{"formula": "alpha-quartz SiO2", "sg": "P3221", "case": "Zr on Si's site next to interstitial F, charge 0, spin 1/2, about C1 symmetry", "xc": "HSE06", "total net spin on fluorine atoms [electrons]": 0.22, "total net spin on oxygen atoms [electrons]": 0.80, "total net spin on silicon atoms [electrons]": -0.01, "total net spin on zirconium atoms [electrons]": -0.01}
{"formula": "ferroelectric orthorhombic HfO2", "case": "complex formed by a F-on-O substitution and a Zr-on-Hf substitution, q = 0, S = 1/2, 3-fold coordinated O site with a mean Hf–O distance of 2.10 Å, approximate C1 symmetry", "xc": "r²SCAN on HSE06 geometries", "remark": "the electron may be partly the host's own", "total net spin on fluorine atoms [electrons]": 0.02, "total net spin on hafnium atoms [electrons]": 0.23, "total net spin on oxygen atoms [electrons]": 0.28, "total net spin on zirconium atoms [electrons]": 0.46}
{"formula": "ZrSiO4", "sg": "I41/amd", "case": "F on O's site next to N on O's site, charge +1, spin 1/2, about Cs symmetry", "xc": "HSE06", "total net spin on fluorine atoms [electrons]": 0.00, "total net spin on nitrogen atoms [electrons]": 0.87, "total net spin on oxygen atoms [electrons]": 0.13, "total net spin on silicon atoms [electrons]": 0.01, "total net spin on zirconium atoms [electrons]": -0.02}
{"formula": "HfZrO4", "sg": "Pc", "case": "F on O's site next to W on Hf's site, polar orthorhombic phase, Hf and Zr in alternate (001) planes, charge -1, spin 1, on the O site with 2 Hf and 1 Zr at a mean 2.11 Å, about C1 symmetry", "xc": "PBEsol on HSE06 geometries", "total net spin on fluorine atoms [electrons]": 0.04, "total net spin on hafnium atoms [electrons]": 0.08, "total net spin on oxygen atoms [electrons]": 0.45, "total net spin on tungsten atoms [electrons]": 1.38, "total net spin on zirconium atoms [electrons]": 0.05}
{"formula": "HfSiO4", "sg": "I41/amd, #141", "case": "complex formed by a F-on-O substitution and a N-on-O substitution, Q = -1, S = 1/2, point group ~Cs", "xc": "HSE06", "remark": "this charge is never the stable one", "total net spin on fluorine atoms [electrons]": 0.00, "total net spin on hafnium atoms [electrons]": 0.06, "total net spin on nitrogen atoms [electrons]": 0.07, "total net spin on oxygen atoms [electrons]": 0.34, "total net spin on silicon atoms [electrons]": 0.54}
{"formula": "GaN (gallium nitride)", "case": "complex formed by a Mg-on-Ga substitution and F in an interstitial position, Q = -1, S = 1/2, point group ~Cs", "xc": "PBEsol on HSE06 geometries", "total net spin on fluorine atoms [electrons]": 0.09, "total net spin on gallium atoms [electrons]": 0.01, "total net spin on magnesium atoms [electrons]": 0.00, "total net spin on nitrogen atoms [electrons]": 0.90}